First-principles data

We ran DFT (r2SCAN) on ordered Mg<sub>0.5</sub>Cd<sub>1.5</sub>Pd<sub>3</sub>Si in R3m (remark: doubtful: the cell and its end members may not have kept one structure) and found that its mixing enthalpy with respect to R-3m Mg<sub>2</sub>Pd<sub>3</sub>Si and R-3m Cd<sub>2</sub>Pd<sub>3</sub>Si is -3.668 meV atom⁻¹.